Q: What does r²SCAN give for Mg4RuCu3 (P4/mmm)?
A: The compression modulus is 89 GPa.

Task: estimate the r²SCAN result for CsMg4SbP2 (P4/mmm).
Answer: compression modulus 29 GPa

Task: estimate the PBEsol result for TaNi₂B₄ (Immm, No. 71).
Answer: compression modulus 290 GPa

Task: estimate the PET-OMat-S (machine-learned potential) result for iron(III) sulfide (Fe₂S₃) (P2₁/m, No. 11).
Answer: compression modulus 69 GPa

Q: What does r²SCAN give for Sc₂CoPb (P4/mmm, No. 123) (remark: doubtful: it relaxed to a cell whose proportions differ from the given one's by over 8%)?
A: The compression modulus is 81 GPa.

Q: What does PBEsol give for Ba₄As₂O (I4mm, No. 107)?
A: The compression modulus is 40 GPa.

Q: What does SG4 give for LiNbCoAl (F-43m, No. 216)?
A: The compression modulus is 155 GPa.

Task: estimate the PET-OMat-S (machine-learned potential) result for CaAgGe (P6₃/mmc, No. 194).
Answer: compression modulus 49 GPa